With r2SCAN+rVV10, we obtain for the ligand transfer F* + TiBr4 → Br* + TiFBr3, which hands Br to a top Si atom (originally bonded to 3 O and 1 F) on SiO2(101) (α-cristobalite) with 4.9 F nm⁻² (1.63 nm² cell) a length of the Br–Si bond formed in the reaction, in the product geometry of 2.17 Å.